Simulation summary

DFT (LDA) predicts that ZrO2:La,Gd (P21/c monoclinic), La on 6.25% and Gd on 6.25% of cation sites, compensating vacancies on 3.12% of O sites (fully relaxed, single Zr28La2Gd2O62 SQS) has a ⟨ε^S⟩, static relative permittivity of 20.1, a smallest principal component of the clamped static dielectric tensor of 17.3, an intermediate principal value of the clamped static dielectric tensor of 20.6 and a highest principal static relative permittivity at constant strain of 22.4.
r2SCAN+rVV10 with PBEsol's Born charges and ε∞ predicts that Hf-substituted anatase TiO2 (6 Hf on Ti sites per 8 formula units) (single quasirandom cell, relaxed to σ = 0, SG C2/m, ideal anatase axes a ≤ b, one domain, 0 K, constant strain) (remark: this method missed its lab check) has a mean static relative permittivity of 18.7, a static dielectric tensor component ε_aa of 21.3, a b-axis static dielectric constant of 20.5 and a c-axis static dielectric constant of 14.4.
DFT-PBEsol gives a superlattice of alternating (111) layers of perovskite SrTiO3 and LaScO3 (2 and 2 cation planes in turn, stress-free, space group P1, pseudocubic axes a ≤ b ≤ c, single domain at 0 K and fixed strain) (remark: the same calculation in r2SCAN+rVV10 missed its lab check; the cell is polar, so this may be a frozen ferroelectric's response; omits the quantum motion that keeps real SrTiO3 non-polar) a mean static relative permittivity of 52.0, an out-of-plane ε_s of 52.9, a static dielectric tensor component ε_aa of 52.7, a b-axis static dielectric constant of 50.9 and a c-axis static dielectric constant of 52.5.
DFT-r2SCAN gives HfO2:Al (6.25 cat%) in the monoclinic P21/c phase with compensating V_O on 1.56% of sites (coherent with the (001) plane of the polar phase at -1% biaxial strain, in its own most stable orientation, one SQS supercell (Hf30Al2O63)) (remark: not checked against measurements) a ⟨ε^S⟩, static relative permittivity of 17.1, an out-of-plane static permittivity at fixed strain, long axis along the film normal and twofold axis in plane of 14.9, an average high-frequency dielectric constant ε_∞ of 4.48, a smallest principal component of the clamped static dielectric tensor of 14.4, an intermediate principal value of the clamped static dielectric tensor of 18.0 and a highest principal static relative permittivity at constant strain of 18.8.
DFT (LDA) predicts that ZrO2:Bi (18.8 cat%) in the monoclinic P21/c phase with compensating V_O on 4.69% of sites (fully relaxed, single Zr26Bi6O61 SQS) has a ⟨ε^S⟩, static relative permittivity of 21.7, a smallest principal component of the clamped static dielectric tensor of 18.8, an intermediate principal value of the clamped static dielectric tensor of 22.7 and a highest principal static relative permittivity at constant strain of 23.5.
DFT (LDA) gives the tetragonal (P42/nmc) phase of Hf0.5Zr0.5O2 doped with Sr on 3.12% of cation sites, with 1.56% of the O sites vacant for charge compensation (coherent with the (111) plane of the polar phase at -3% biaxial strain, in its own most stable orientation, one SQS supercell (Zr16Hf15SrO63)) (remark: the same calculation in r2SCAN+rVV10 missed its lab check; the tetragonal cell is distorted, and is tetragonal only on average) a ⟨ε^S⟩, static relative permittivity of 22.9, a static ε_zz at fixed strain, z along the film normal and the fourfold axis at about 55° to z of 22.2, a smallest principal component of the clamped static dielectric tensor of 18.7, an intermediate principal value of the clamped static dielectric tensor of 24.3 and a highest principal static relative permittivity at constant strain of 25.7.
r2SCAN+rVV10 predicts that HfO2:Ba (3.12 cat%) in the monoclinic P21/c phase with compensating V_O on 1.56% of sites (coherent with the (111) plane of the polar phase at 0% biaxial strain, in its own most stable orientation, one SQS supercell (Hf31BaO63)) (remark: not checked against measurements; the monoclinic phase is strongly distorted) has a ⟨ε^S⟩, static relative permittivity of 24.3, a low-frequency clamped dielectric constant normal to the film, long axis at about 55° and twofold axis at about 55° to the normal, normal within its acute angle of 19.9, an average high-frequency dielectric constant ε_∞ of 4.53, a smallest principal component of the clamped static dielectric tensor of 15.9, an intermediate principal value of the clamped static dielectric tensor of 21.8 and a highest principal static relative permittivity at constant strain of 35.1.
DFT-PBEsol gives Pca21-phase ZrO2 doped with 6.25% Al and 3.12% Ge (cation-site basis) and containing 1.56% compensating O vacancies (O-site basis) (fully relaxed, single Zr29Al2GeO63 SQS) (remark: the polar phase is strongly distorted) a ⟨ε^S⟩, static relative permittivity of 33.4, an ε_aa(0) at fixed strain, a being the long axis of 21.5, an ε_22^S (static) of 30.9 and a static dielectric constant along the polar c axis at fixed strain of 47.7.
DFT (LDA) gives Pca21-phase HfO2 doped with 3.12% La and 3.12% Gd (cation-site basis) and containing 1.56% compensating O vacancies (O-site basis) (fully relaxed, single Hf30LaGdO63 SQS) a ⟨ε^S⟩, static relative permittivity of 21.6, an ε_aa(0) at fixed strain, a being the long axis of 19.6, an ε_22^S (static) of 23.1 and a static dielectric constant along the polar c axis at fixed strain of 22.2.
DFT-PBEsol predicts that rutile TiO2 with 1 Be for Ti and 1 W for Ti in 8 formula units (lowest arrangement found, stress-free, space group P1, the ideal rutile cell's axes a ≤ b, single domain at 0 K and fixed strain) (remark: the same calculation in r2SCAN+rVV10 missed its lab check; the rutile cell is partly reconstructed; the cell is polar, so this may be a frozen ferroelectric's response; undoped rutile TiO2 comes out much too soft) has a mean static relative permittivity of 61.5, a static dielectric tensor component ε_aa of 63.8, a b-axis static dielectric constant of 72.8 and a c-axis static dielectric constant of 48.0.
r2SCAN+rVV10 gives tetragonal (P42/nmc) ZrO2 with Lu on 6.25% of the cation sites and Ta on 6.25% of the cation sites (stress-free, one quasi-random Zr28Lu2Ta2O64 cell) (remark: this method missed its lab check) a ⟨ε^S⟩, static relative permittivity of 51.2, a smallest principal component of the clamped static dielectric tensor of 20.0, an intermediate principal value of the clamped static dielectric tensor of 58.2 and a highest principal static relative permittivity at constant strain of 75.4.
r2SCAN+rVV10 gives the polar Pca2₁ phase of ZrO2 with 18.8 cat.% Yb and compensating vacancies on 4.69% of O sites (fully relaxed, single Zr26Yb6O61 SQS) (remark: the polar phase is strongly distorted) a ⟨ε^S⟩, static relative permittivity of 28.2, an ε_aa(0) at fixed strain, a being the long axis of 23.9, an ε_22^S (static) of 25.8 and a static dielectric constant along the polar c axis at fixed strain of 34.9.
DFT-r2SCAN predicts that monoclinic P21/c ZrO2 (epitaxially strained to the (111) plane of the polar phase at +2% biaxial strain, in its own lowest-energy orientation) (remark: not checked against measurements) has a ⟨ε^S⟩, static relative permittivity of 21.7, a strain-clamped static relative permittivity normal to the film, long axis at about 55° and twofold axis at about 55° to the normal, which lies in the obtuse angle of 22.4, an average high-frequency dielectric constant ε_∞ of 5.01, a smallest principal component of the clamped static dielectric tensor of 18.0, an intermediate principal value of the clamped static dielectric tensor of 23.1 and a highest principal static relative permittivity at constant strain of 23.9.
DFT-PBEsol predicts that Ti-alloyed polar Pca2₁ Hf0.5Zr0.5O2 with Ti on 9.38% of cation sites (fully relaxed, single Zr15Hf14Ti3O64 SQS) has a ⟨ε^S⟩, static relative permittivity of 28.7, an ε_aa(0) at fixed strain, a being the long axis of 23.5, an ε_22^S (static) of 31.4 and a static dielectric constant along the polar c axis at fixed strain of 31.2.
r2SCAN+rVV10 predicts that monoclinic (P21/c) Hf0.5Zr0.5O2 with Ge on 25% of the cation sites (stress-free, one quasi-random Hf12Zr12Ge8O64 cell) (remark: the monoclinic phase is strongly distorted) has a ⟨ε^S⟩, static relative permittivity of 21.4, a smallest principal component of the clamped static dielectric tensor of 15.8, an intermediate principal value of the clamped static dielectric tensor of 21.5 and a highest principal static relative permittivity at constant strain of 26.8.
r2SCAN+rVV10 predicts that m-phase ZrO2 (P21/c), Sn dopant at 6.25% of cation sites, non-charge-compensated O vacancies at 3.12% of O sites (fully relaxed, single Zr30Sn2O62 SQS) (remark: not checked against measurements) has a ⟨ε^S⟩, static relative permittivity of 21.2, an average high-frequency dielectric constant ε_∞ of 5.12, a smallest principal component of the clamped static dielectric tensor of 17.6, an intermediate principal value of the clamped static dielectric tensor of 22.1 and a highest principal static relative permittivity at constant strain of 23.8.
DFT-PBEsol gives perovskite-phase BaTiO3 with 2 interstitial hydrogen and 1 barium vacancy for every 8 formula units (stress-free P1 cell, most stable ordering found, pseudocubic frame with a ≤ b ≤ c, single-domain state at 0 K, strain held fixed) (remark: the same calculation in r2SCAN+rVV10 missed its lab check; the cell is polar, so this may be a frozen ferroelectric's response) a mean static relative permittivity of 56.2, a static dielectric tensor component ε_aa of 106, a b-axis static dielectric constant of 32.7 and a c-axis static dielectric constant of 30.2.
DFT (LDA) gives monoclinic (P21/c) ZrO2 with Si on 6.25% of the cation sites and Ce on 6.25% of the cation sites (stress-free, one quasi-random Zr28Si2Ce2O64 cell) (remark: the monoclinic phase is strongly distorted) a ⟨ε^S⟩, static relative permittivity of 19.6, a smallest principal component of the clamped static dielectric tensor of 17.4, an intermediate principal value of the clamped static dielectric tensor of 19.5 and a highest principal static relative permittivity at constant strain of 22.0.
DFT-r2SCAN predicts that tetragonal (P42/nmc) ZrO2 with Y on 3.12% of the cation sites and V on 3.12% of the cation sites (stress-free, one quasi-random Zr30YVO64 cell) (remark: the same calculation in r2SCAN+rVV10 missed its lab check) has a ⟨ε^S⟩, static relative permittivity of 46.3, a smallest principal component of the clamped static dielectric tensor of 20.2, an intermediate principal value of the clamped static dielectric tensor of 58.2 and a highest principal static relative permittivity at constant strain of 60.4.
r2SCAN+rVV10 with PBEsol's Born charges and ε∞ gives perovskite CaZrO3 ((111) film at +2% biaxial strain, space group P21/c, pseudocubic axes a ≤ b ≤ c, single domain at 0 K and fixed strain) (remark: not checked against measurements) a mean static relative permittivity of 42.4, a through-thickness static relative permittivity of 40.9, a static dielectric tensor component ε_aa of 31.0, a b-axis static dielectric constant of 31.0 and a c-axis static dielectric constant of 65.1.
DFT (LDA) gives Al-doped monoclinic Hf0.5Zr0.5O2 (P21/c) with 6.25% of cation sites doped, charge-compensating O vacancies on 1.56% of O sites and uncompensated O vacancies on a further 1.56% (fully relaxed, single Hf15Zr15Al2O62 SQS) (remark: not checked against measurements) a ⟨ε^S⟩, static relative permittivity of 18.8, an average high-frequency dielectric constant ε_∞ of 5.36, a smallest principal component of the clamped static dielectric tensor of 15.5, an intermediate principal value of the clamped static dielectric tensor of 19.9 and a highest principal static relative permittivity at constant strain of 21.0.
DFT-PBEsol gives Sr3Ti2O7:Zr (Ruddlesden-Popper structure, 2 Zr in place of Ti per 2 f.u.) (lowest arrangement found, stress-free, space group P21, the ideal Ruddlesden-Popper cell's axes a ≤ b, single domain at 0 K and fixed strain) (remark: the same calculation in r2SCAN+rVV10 missed its lab check; a very soft mode makes the permittivity uncertain along one axis; functionals disagree on whether it's polar) a mean static relative permittivity of 57.7, a static dielectric tensor component ε_aa of 74.6, a b-axis static dielectric constant of 74.6 and a c-axis static dielectric constant of 23.8.
DFT-r2SCAN gives N-doped Pca2₁ HfO2 with N substituting on 3.12% of the anion sublattice and compensating O vacancies on 1.56% of O sites ((111) thin film biaxially strained by -2%, Hf32O61N2 simulation cell) (remark: not checked against measurements) a ⟨ε^S⟩, static relative permittivity of 20.5, a static dielectric constant normal to the film at fixed strain of 21.9, an average high-frequency dielectric constant ε_∞ of 4.79, an ε_aa(0) at fixed strain, a being the long axis of 18.4, an ε_22^S (static) of 21.5 and a static dielectric constant along the polar c axis at fixed strain of 21.7.
DFT-r2SCAN predicts that tetragonal (P42/nmc) ZrO2 co-doped with Gd on 6.25% and Ga on 6.25% of the cation sites, with compensating vacancies on 3.12% of the O sites (fully relaxed, single Zr28Gd2Ga2O62 SQS) (remark: the same calculation in r2SCAN+rVV10 missed its lab check) has a ⟨ε^S⟩, static relative permittivity of 32.5, a smallest principal component of the clamped static dielectric tensor of 29.3, an intermediate principal value of the clamped static dielectric tensor of 30.8 and a highest principal static relative permittivity at constant strain of 37.5.
DFT-PBEsol predicts that anatase-type TiO2 with Ti-site co-doping by 1 Ba and 2 Ta per 16 formula units (lowest-energy configuration in the search, zero-stress geometry, symmetry P1, a ≤ b along the parent anatase axes, single-domain crystal at constant strain, 0 K) (remark: the same calculation in r2SCAN+rVV10 missed its lab check; the cell is polar, so this may be a frozen ferroelectric's response) has a mean static relative permittivity of 37.8, a static dielectric tensor component ε_aa of 40.5, a b-axis static dielectric constant of 50.0 and a c-axis static dielectric constant of 22.9.
DFT-PBEsol predicts that polar orthorhombic (Pca21) Hf0.5Zr0.5O2 with B on 12.5% of the cation sites and compensating vacancies on 3.12% of the O sites (stress-free, one quasi-random Hf14Zr14B4O62 cell) has a ⟨ε^S⟩, static relative permittivity of 23.1, an ε_aa(0) at fixed strain, a being the long axis of 19.6, an ε_22^S (static) of 23.6 and a static dielectric constant along the polar c axis at fixed strain of 26.2.
DFT-PBEsol predicts that monoclinic (P21/c) HfO2 with Be on 6.25% of the cation sites and compensating vacancies on 3.12% of the O sites (stress-free, one quasi-random Hf30Be2O62 cell) has a ⟨ε^S⟩, static relative permittivity of 16.9, a smallest principal component of the clamped static dielectric tensor of 14.5, an intermediate principal value of the clamped static dielectric tensor of 17.3 and a highest principal static relative permittivity at constant strain of 18.8.
DFT-r2SCAN predicts that the tetragonal (P42/nmc) phase of HfO2 doped with Al on 18.8% of cation sites, with 4.69% of the O sites vacant for charge compensation (fully relaxed, single Hf26Al6O61 SQS) (remark: the same calculation in r2SCAN+rVV10 missed its lab check; the tetragonal cell is distorted, and is tetragonal only on average) has a ⟨ε^S⟩, static relative permittivity of 24.0, a smallest principal component of the clamped static dielectric tensor of 18.0, an intermediate principal value of the clamped static dielectric tensor of 24.7 and a highest principal static relative permittivity at constant strain of 29.4.
DFT-PBEsol gives rutile-type TiO2 ((001) film strained 25% of the way to the lattice of SnO2, space group I212121, the ideal rutile cell's axes a ≤ b, single domain at 0 K and fixed strain) (remark: the same calculation in r2SCAN+rVV10 missed its lab check; its symmetry isn't settled; undoped rutile TiO2 comes out much too soft) a mean static relative permittivity of 303, a through-thickness static relative permittivity of 530, a static dielectric tensor component ε_aa of 189, a b-axis static dielectric constant of 189 and a c-axis static dielectric constant of 530.
DFT-PBEsol gives Ti-alloyed polar Pca2₁ HfO2 with Ti on 6.25% of cation sites ((111) growth plane, 0% biaxial strain, disorder represented by a single quasi-random Hf30Ti2O64 supercell) (remark: not checked against measurements) a ⟨ε^S⟩, static relative permittivity of 24.4, a static dielectric constant normal to the film at fixed strain of 24.2, an average high-frequency dielectric constant ε_∞ of 5.29, an ε_aa(0) at fixed strain, a being the long axis of 21.7, an ε_22^S (static) of 27.2 and a static dielectric constant along the polar c axis at fixed strain of 24.4.
r2SCAN+rVV10 with PBEsol's Born charges and ε∞ predicts that Sn-substituted rutile TiO2 (1 Sn_Ti per 16-f.u. cell) (stress-free, space group Fmmm, the ideal rutile cell's axes a ≤ b, single domain at 0 K and fixed strain) (remark: this method missed its lab check; functionals disagree over twofold along one direction; functionals disagree on whether it's polar; undoped rutile TiO2 comes out much too soft) has a mean static relative permittivity of 560, a static dielectric tensor component ε_aa of 580, a b-axis static dielectric constant of 580 and a c-axis static dielectric constant of 520.
DFT (LDA) gives the tetragonal (P42/nmc) phase of ZrO2 doped with Ni on 3.12% of cation sites, with 1.56% of the O sites vacant for charge compensation (fully relaxed, single Zr31NiO63 SQS) (remark: the same calculation in r2SCAN+rVV10 missed its lab check) a ⟨ε^S⟩, static relative permittivity of 38.5, a smallest principal component of the clamped static dielectric tensor of 21.5, an intermediate principal value of the clamped static dielectric tensor of 46.8 and a highest principal static relative permittivity at constant strain of 47.1.